| crystal | system | functional | remark | net Rh growth per cycle (100 °C) [atoms/nm²] | net Rh growth per cycle (200 °C) [atoms/nm²] |
|---|---|---|---|---|---|
| Rh(211) substrate under thermal ALD cycles of Rh(MeCp)(chd) followed by HCOOH | doses: 10 Pa for 2 s then 100 Pa for 10 s, with 5 s purges, chd: 1,3-cyclohexadiene | a mean-field microkinetic model on optB88-vdW//rev-vdW-DF2 (worse than guessing on published processes) | this model missed its lab check; every site acts as a step edge in the model; the precursor already loosens a ligand as it lands; the model has no sink for the precursor's carbon, so any that stays limits growth; unlimited, CVD-like growth from an endless supply of gas, with solid C favoured; not yet steady | 700 | 1.2 |